DFT results

At the DFT-LDA level, tetragonal La4Pt4MgIn (P4/m) (remark: doubtful) shows an E_mix (ref. La2Pt2In and La2Pt2Mg, both P4/mbm) of 0.177 meV atom⁻¹.